{"formula": "Sr6SnO8", "sg": "Fm-3m", "case": "V_Sr, at the allowed chemical potentials that minimize its formation energy", "xc": "r2SCAN with HSE06 band edges", "formation energy with Fermi level at valence band top (charge +2) [eV]": 2.68, "formation energy with Fermi level at valence band top (charge +1) [eV]": 3.21, "formation energy with Fermi level at valence band top (charge -1) [eV]": 4.41, "formation energy with Fermi level at valence band top (charge -2) [eV]": 6.06}
{"formula": "Bi(BF4)3", "sg": "P63/m", "case": "H_i, at the allowed chemical potentials that minimize its formation energy", "xc": "r2SCAN with HSE06 band edges", "formation energy with Fermi level at valence band top (charge +1) [eV]": -3.68, "formation energy with Fermi level at valence band top (charge 0) [eV]": 1.51, "formation energy with Fermi level at valence band top (charge -1) [eV]": 7.44}
{"formula": "Ba2TiSnO6", "sg": "Fm-3m", "case": "interstitial H, in the growth that favours it most", "xc": "r2SCAN with HSE06 band edges", "remark": "further charges may be stable", "formation energy with Fermi level at valence band top (charge +1) [eV]": -1.34, "formation energy with Fermi level at valence band top (charge 0) [eV]": 2.28, "formation energy with Fermi level at valence band top (charge -1) [eV]": 6.98}
{"formula": "GaO", "sg": "P41212", "case": "V_O, at the allowed chemical potentials that minimize its formation energy", "xc": "r2SCAN with HSE06 band edges", "formation energy with Fermi level at valence band top (charge +2) [eV]": -1.69, "formation energy with Fermi level at valence band top (charge +1) [eV]": -0.03, "formation energy with Fermi level at valence band top (charge 0) [eV]": 1.14, "formation energy with Fermi level at valence band top (charge -1) [eV]": 4.91, "formation energy with Fermi level at valence band top (charge -2) [eV]": 9.04, "formation energy with Fermi level at valence band top (charge -3) [eV]": 14.21}
{"formula": "InAsS3", "sg": "Cmc21", "case": "interstitial As, in the growth that favours it most", "xc": "r2SCAN+rVV10 with HSE06 band edges", "remark": "further charges may be stable", "formation energy with Fermi level at valence band top (charge +3) [eV]": -0.87, "formation energy with Fermi level at valence band top (charge +2) [eV]": 0.22, "formation energy with Fermi level at valence band top (charge +1) [eV]": 0.66, "formation energy with Fermi level at valence band top (charge 0) [eV]": 1.81, "formation energy with Fermi level at valence band top (charge -1) [eV]": 2.72}
{"formula": "AgSnO(AsO4)", "sg": "C2/c", "case": "Mo on As's site, in equilibrium with the phases into which the crystal would decompose", "xc": "r2SCAN with HSE06 band edges", "remark": "further charges may be stable", "formation energy with Fermi level at valence band top (charge +1) [eV]": -0.50, "formation energy with Fermi level at valence band top (charge 0) [eV]": 1.50}
{"formula": "SI2O6", "sg": "C2/c", "case": "C_O, 8f position, fractional coordinates 0.02, 0.36, 0.15, with the compound's decomposition products as reservoirs", "xc": "r2SCAN+rVV10 with HSE06 band edges", "remark": "further charges may be stable", "formation energy with Fermi level at valence band top (charge 0) [eV]": 9.07, "formation energy with Fermi level at valence band top (charge -1) [eV]": 10.61, "formation energy with Fermi level at valence band top (charge -2) [eV]": 12.60}
{"formula": "AgCuGa2Te2Se2", "sg": "C2", "case": "Te_Se, at the allowed chemical potentials that minimize its formation energy", "xc": "r2SCAN+rVV10 with HSE06 band edges", "formation energy with Fermi level at valence band top (charge 0) [eV]": -0.07}
{"formula": "Sm3Au3Bi4", "sg": "I-43d", "case": "Mg on Sm's site, in the growth that favours it most", "xc": "r2SCAN+rVV10 with HSE06 band edges", "formation energy with Fermi level at valence band top (charge 0) [eV]": 1.31, "formation energy with Fermi level at valence band top (charge -1) [eV]": 1.32}
{"formula": "Ba2ZnSb2", "sg": "Ibam", "case": "interstitial H, in the growth that favours it most", "xc": "r2SCAN+rVV10 with HSE06 band edges", "formation energy with Fermi level at valence band top (charge +1) [eV]": 1.08, "formation energy with Fermi level at valence band top (charge -1) [eV]": 1.67}
{"formula": "Ba2BN2F", "sg": "Pnma", "case": "V_F, at the allowed chemical potentials that minimize its formation energy", "xc": "r2SCAN with HSE06 band edges", "formation energy with Fermi level at valence band top (charge +1) [eV]": -1.94, "formation energy with Fermi level at valence band top (charge 0) [eV]": 0.32, "formation energy with Fermi level at valence band top (charge -1) [eV]": 3.92}
{"formula": "Ti2Ni2AlBi", "sg": "I-42d", "case": "V_Ni, at the allowed chemical potentials that minimize its formation energy", "xc": "r2SCAN with HSE06 band edges", "formation energy with Fermi level at valence band top (charge +4) [eV]": 1.20, "formation energy with Fermi level at valence band top (charge +3) [eV]": 1.00, "formation energy with Fermi level at valence band top (charge +2) [eV]": 0.99, "formation energy with Fermi level at valence band top (charge +1) [eV]": 1.15, "formation energy with Fermi level at valence band top (charge 0) [eV]": 1.47}
{"formula": "CaAgSbTe3", "sg": "P21/m", "case": "V_Ca, at the allowed chemical potentials that minimize its formation energy", "xc": "r2SCAN+rVV10 with HSE06 band edges", "formation energy with Fermi level at valence band top (charge 0) [eV]": 0.87, "formation energy with Fermi level at valence band top (charge -1) [eV]": 0.88, "formation energy with Fermi level at valence band top (charge -2) [eV]": 0.89}
{"formula": "columbite-type ZnV2O6", "case": "N_O, defect on 8d at 0.08, 0.12, 0.6, under the growth conditions where it forms most easily", "xc": "r2SCAN with HSE06 band edges", "remark": "further charges may be stable", "formation energy with Fermi level at valence band top (charge +3) [eV]": -1.38, "formation energy with Fermi level at valence band top (charge +2) [eV]": 0.43, "formation energy with Fermi level at valence band top (charge +1) [eV]": 2.47, "formation energy with Fermi level at valence band top (charge 0) [eV]": 4.33, "formation energy with Fermi level at valence band top (charge -1) [eV]": 5.84}
{"formula": "stannite Cu2CdSnSe4", "sg": "I-42m", "case": "Sn vacancy, in the growth that favours it most", "xc": "r2SCAN with HSE06 band edges", "formation energy with Fermi level at valence band top (charge +2) [eV]": 2.24, "formation energy with Fermi level at valence band top (charge +1) [eV]": 2.57}
{"formula": "DyPS4", "sg": "I41/acd", "case": "F_S, Wyckoff position 32g (0.09, 0.11, 0.0), chemical potential limit giving the lowest defect formation energy", "xc": "r2SCAN with HSE06 band edges", "formation energy with Fermi level at valence band top (charge +1) [eV]": -0.24, "formation energy with Fermi level at valence band top (charge 0) [eV]": 1.67, "formation energy with Fermi level at valence band top (charge -1) [eV]": 3.17}